* LaCoInGaBi in Pmm2, (2,2) superlattice: r2SCAN volume 24.2 Å³/atom